Computed values

At the BEEF-vdW level, a hexagonal BaGa₅(112̄0) slab (space group P6/mmm) (9.1 Å thick film) shows a WF of 3.4 eV.